First-principles data

## cyclo[C(CO)CHCHCHCH] adsorbed on Ir(100)
rev-vdW-DF2 results
ZPE change on adsorption: 0 eV
q_ads (Bader): -0.22 e
ΔWF on adsorption, 1.19 nm² per adsorbate: -0.59 eV
highest harmonic vibrational frequency of the adsorbate: 3111 cm⁻¹